First-principles data

Task: estimate the r2SCAN+rVV10 result for polar orthorhombic (Pca21) ZrO2 with Sr on 6.25% of the cation sites and compensating vacancies on 3.12% of the O sites ((001) film at 0% biaxial strain, one quasi-random Zr30Sr2O62 cell).
Answer: average bond length of Sr 2.455 angstrom

Q: What does r2SCAN+rVV10 give for polar orthorhombic (Pca21) HfO2 with Sr on 6.25% of the cation sites and compensating vacancies on 3.12% of the O sites ((001) film at 0% biaxial strain, one quasi-random Hf30Sr2O62 cell)?
A: The average bond length of Sr is 2.446 angstrom.

Q: What does r2SCAN+rVV10 give for a superlattice of alternating (111) layers of rock-salt SrO and BaO (3 and 1 cation planes in turn, stress-free, space group R-3m) (remark: not checked against measurements)?
A: The average Sr bond length is 2.589 angstrom, the minimum bond length around Sr is 2.588 angstrom, the effective coordination number of Sr is 6, the maximum atomic displacement of Sr relative to its ideal position is 0.10 angstrom, the average Ba bond length is 2.709 angstrom and the minimum bond length around Ba is 2.709 angstrom.

Q: What does r2SCAN+rVV10 give for layered perovskite Sr5Ti4O13 (Ruddlesden-Popper) with 2 La in place of Sr and 2 Al in place of Ti for every 2 formula units (lowest arrangement found, stress-free, space group P-1) (remark: not checked against measurements; its symmetry isn't settled)?
A: The average Sr bond length is 2.698 angstrom, the minimum bond length around Sr is 2.477 angstrom, the effective coordination number of Sr is 10.3, the maximum atomic displacement of Sr relative to its ideal position is 0.05 angstrom, the average La bond length is 2.679 angstrom and the minimum bond length around La is 2.575 angstrom.